Calculated properties

CuGe2O5 in Pmma was studied in r²SCAN+rVV10, where its largest atomic magnetic moment equals 0.70 μB, its magnetic polarization J equals 0.00 T and its E(lowest non-FM order) − E(FM) equals -30 meV per magnetic atom.

Within r²SCAN+U, BaCo2RuO5 in Cm is found to have a formation energy of -1.69 eV/atom.

Nb2Cr4C3 in P4/nmm was studied in r2SCAN, where its mass density equals 6.80 g cm⁻³, its decomposition energy (negative if stable) equals 77 meV atom⁻¹, its cohesive energy per atom equals 5.73 eV/atom and its D(EF) equals 0.31 per eV per atom.

ZrMn2CoIr4Ga2 in P4/mmm was studied in r2SCAN, where its mass density equals 13.66 g cm⁻³, its decomposition energy (negative if stable) equals 78 meV atom⁻¹, its cohesive energy per atom equals 5.62 eV/atom and its D(EF) equals 0.48 per eV per atom.

The (1-10) surface of CoPd5Si2 in P-1 was studied in r2SCAN, where its γ_surf equals 1.57 J/m².

SrMn3O4 in P3121 was studied in r²SCAN+U, where its mass density equals 4.65 g cm⁻³ and its decomposition energy (negative if stable) equals 55 meV atom⁻¹.

Within r2SCAN, Zr3MoN6 in P21 is found to have a formation energy of -1.33 eV/atom.

Within r2SCAN, V3Sn2 in R-3m is found to have a volume of 18.6 Å3/atom.

V3MnO in P4/mmm was studied in PBEsol+DMFT at 600 K with a fixed double counting, paramagnetic, where its DMFT gap in the paramagnetic phase equals 0.0 eV, its instantaneous local moment (DFT+DMFT) equals 3.39 μB and its DMFT local moment m_loc on long timescales equals 3.10 μB.

AlO(NO3) in P21 was studied in r2SCAN, where its formation energy equals -1.43 eV/atom.

Within r2SCAN, LiCuP2N4 in I-4 is found to have a compression modulus of 184 GPa.

Ge2SeS in P21/m was studied in r²SCAN+rVV10, where its mass density equals 4.76 g cm⁻³, its decomposition energy (negative if stable) equals 30 meV atom⁻¹ and its cohesive energy per atom equals 3.72 eV/atom.

Within r2SCAN, Zn2O in Cmc21 is found to have a mass density of 6.18 g cm⁻³, a decomposition energy (negative if stable) of 28 meV atom⁻¹, a cohesive energy per atom of 2.99 eV/atom and a D(EF) of 0.08 per eV per atom.

Gd2NiO4 in I4/mmm was studied in r²SCAN+U, where its calculated energy band gap equals 1.78 eV.

Within r²SCAN+rVV10, Na2HgTe2 in I-42d is found to have a mass density of 5.50 g cm⁻³, a decomposition energy (negative if stable) of -11 meV atom⁻¹ and a cohesive energy per atom of 2.34 eV/atom.

Mn2HfF12 in R-3 was studied in r²SCAN+U, where its average potential for lithium uptake down to 1.5 V equals 3.37 V, its lithium storage capacity with a lower cutoff voltage of 1.5 V equals 415 mAh/g and its volume change on Li uptake down to 1.5 V equals 5 %.

Ge3MoN3 in P4/nmm was studied in r2SCAN, where its mass density equals 5.20 g cm⁻³, its decomposition energy (negative if stable) equals 347 meV atom⁻¹, its cohesive energy per atom equals 4.43 eV/atom and its D(EF) equals 0.35 per eV per atom.

FeO3 in C2/m was studied in r²SCAN+U, where its largest atomic magnetic moment equals 3.84 μB, its magnetic polarization J equals 0.00 T and its E(lowest non-FM order) − E(FM) equals -66 meV per magnetic atom.

LiMnOsTcO6 in C2 was studied in r²SCAN+U, where its largest atomic magnetic moment equals 4.14 μB, its magnetic polarization J equals 0.56 T and its E(lowest non-FM order) − E(FM) equals 4 meV per magnetic atom.

BaVO3 in P63/mmc was studied in r2SCAN, where its volume equals 13.2 Å3/atom.

Mn3RuGaSb5 in R3m was studied in r²SCAN+rVV10 (remark: the magnetic order is undecided), where its largest atomic magnetic moment equals 3.93 μB, its magnetic polarization J equals 0.58 T, its absolute spin polarisation at the Fermi level equals 30 % and its E(lowest non-FM order) − E(FM) equals 0.0 meV per magnetic atom.

Within r²SCAN+rVV10, FeBSe3 in C2/m is found to have a largest atomic magnetic moment of 1.82 μB, a magnetic polarization J of 0.00 T, an absolute spin polarisation at the Fermi level of 0.00 % and an E(lowest non-FM order) − E(FM) of -37 meV per magnetic atom.

Cu5ScO4 in Immm was studied in r2SCAN, where its mass density equals 5.89 g cm⁻³, its decomposition energy (negative if stable) equals 106 meV atom⁻¹ and its cohesive energy per atom equals 4.73 eV/atom.

Within r²SCAN+U, Cr(BF4)F2 in P-42m is found to have a mass density of 3.38 g cm⁻³ and a decomposition energy (negative if stable) of 188 meV atom⁻¹.